Computed values

| Crystal | System | Method | Shortest Cl-Ta bond length between adsorbate and surface [angstrom] | Shortest B-C bond length between adsorbate and surface [angstrom] | Largest change in d(B–Cl) from the free to the adsorbed molecule [angstrom] |
|---|---|---|---|---|---|
| BCl3 adsorbed on bare TaC(100) | coverage 0.78 per nm², intact | r²SCAN+rVV10 | 2.54 | 1.57 | 0.280 |